At the GGA-PBEsol level, monoclinic LaCO in C2/m shows a volume of 17 Å³/atom. At the LDA level, P substituting for Se (site 4 of 4) in HfZr2TaSe8 in C2/m (1 in 16) (remark: doubtful: it includes the strain energy of another functional's geometry) shows a substitution energy of 1.6 eV. According to LDA, a (110)-oriented surface of tetragonal NiAu₄ in I4/m (13.4-Å-thick slab) (remark: doubtful: it includes the strain energy of another functional's geometry) has a surface energy of 1.6 J/m2. According to r²SCAN, monoclinic Zr₂PtGe₂ in C2/m has a bulk modulus of 155 GPa.